Computed values

With r²SCAN, we obtain for Cd4HgS5 (space group R-3m) a density of 6.554 g/cm³, a mean distance to the nearest neighbour of 2.733 Å, a lattice constant a of 3.873 Å, a lattice constant c of 47.43 Å and a mean distance from the Cd site to its 6 nearest neighbours of 2.731 Å. Experimentally, Cd4HgS5 (phase not stated) has a density of 5.492 g/cm³ (orthorhombic, X-ray density from lattice parameters).
Calculations on Mg2ZnHgTe4 (space group Pmm2) with HSE06 yield an energy relative to the Pm order of 2.006 meV/atom.
Calculations on SrRuTeO6 (space group P312) with N12 yield an elastic constant C44 of 41.02 GPa, a largest spin moment on one atom of 1.413 μB, a Poisson's ratio (Hill average) of 0.303, a longitudinal speed of sound in a polycrystal of 5.495 km/s, a transverse speed of sound in a polycrystal of 2.920 km/s and an elastic Debye temperature of 403.0 K.
With r²SCAN, we obtain for Ta2Nb9 (space group C2/m) (+1.5% uniaxial strain along [001]) a computed band gap of 0.00 eV.
Calculations on CaGeSeO6 (space group P312) with DD-PBE0 yield a computed smallest direct gap of 6.012 eV.
Calculations on Rh3Tl4 (space group R-3m) with LDA yield a volume of 18.9 Å³ per atom.
With v2-sregTM, we obtain for Sr2VNbO6 (space group C2/m) (ferromagnetically ordered) (remark: doubtful) a spin polarisation near the Fermi level of 61.80 % and a largest spin moment on one atom of 1.424 μB.
Calculations on Ca2CdAsBi (space group Cmc21) with HSE06 yield a density of 5.615 g/cm³, a mean distance to the nearest neighbour of 2.926 Å, a lattice constant a of 4.503 Å, a lattice constant b of 17.63 Å, a lattice constant c of 7.099 Å and a mean distance from the As site to its 8 nearest neighbours of 3.041 Å.